First-principles data

* PbMg5S3Se3 (space group Cm, #8): HSE06@PBE calculated energy gap 2.87 eV
* Sn2Ge2SSe3 (space group Pm, #6), at 4.5 GPa: GW (G0W0 from PBE) calculated energy gap 0.34 eV
* Mg3Zn5O8 (space group Pm, #6), -1% uniaxial strain along [001]: DFT-PBEsol calculated energy gap 1.52 eV
* Ge8SSe7 (space group Pm), +2.4% biaxial strain in the (001) plane: DFT-PBE calculated energy gap 0.97 eV
* GeSi2N4 (space group P21/m, #11): DFT (LDA) calculated energy gap 3.45 eV
* Sr3Hf2SnO9 (space group P-3m1, #164): HSE06@PBE calculated energy gap 6.07 eV
* Ge2BiIn3Te8 (space group Pm, #6): revTPSS calculated energy gap 0.00 eV
* pyrite FeS2: DFT-PBE (remark: doubtful) calculated energy gap 0.38 eV
* FeB-type YPt (space group Pnma, #62): WC+SOC calculated energy gap 0.00 eV
* wurtzite AlN (space group P63mc), +2% uniaxial strain along [11-20]: DFT-PBEsol calculated energy gap 3.97 eV [experiment: unstrained AlN (P63mc): band gap 5.9 eV]
* HfPtSe2Te2, ultrathin sheet, -1.5% biaxial strain in its plane: DFT (LDA) calculated energy gap 0.00 eV
* WMoO6 (space group P4mm, #99), -1.5% biaxial strain in the (001) plane, other dimensions held: PBEsol0 calculated energy gap 1.89 eV
* WMoZn12 (space group R-3m, #166), -3% biaxial strain in the (0001) plane: PW91 calculated energy gap 0.00 eV
* Pb2BiTaO6 (space group R-3, #148): mBJ calculated energy gap 2.79 eV
* CdCl2 (space group Pnnm, #58), on the lattice of CaCl2: DFT-PBE calculated energy gap 2.19 eV [experiment: unstrained CdCl2 (phase not stated): band gap 6.7 eV (35 K, approximate, onset of interband transition above exciton peak, reflectance)]
* CaCl2-type CaBr2 (space group Pnnm, #58), -1% uniaxial strain along [010]: HSE06@PBE calculated energy gap 5.97 eV